| Crystal | Symmetry | Case | Functional | Surface energy [J/m2] |
|---|---|---|---|---|
| (001) NiHoGe$_{2}$ surface | Cmcm | outermost layer NiHoGe2, subsurface NiHoGe2 | DFT-r2SCAN | 1.06 |